Calculated properties

Calculations on C23H16 in P21 with r2SCAN+rVV10 yield an average volume of carbon atoms by Bader partitioning of 10.8 Å3 and an average volume of hydrogen atoms by Bader partitioning of 6.8 Å3.
With r²SCAN, we obtain for LaCu2Zn10 in Fmmm an average volume of lanthanum atoms by Bader partitioning of 21.5 Å3, an average volume of copper atoms by Bader partitioning of 13.6 Å3 and an average volume of zinc atoms by Bader partitioning of 15.0 Å3.
Calculations on RbMgAlCl6 in P-31c with r2SCAN+rVV10 yield an average volume of rubidium atoms by Bader partitioning of 28.3 Å3, an average volume of magnesium atoms by Bader partitioning of 5.4 Å3, an average volume of aluminum atoms by Bader partitioning of 4.2 Å3 and an average volume of chlorine atoms by Bader partitioning of 31.4 Å3.
Calculations on Nb2Ni3Ir3 in Pmmm with r²SCAN yield an average volume of niobium atoms by Bader partitioning of 11.6 Å3, an average volume of nickel atoms by Bader partitioning of 11.2 Å3 and an average volume of iridium atoms by Bader partitioning of 17.2 Å3.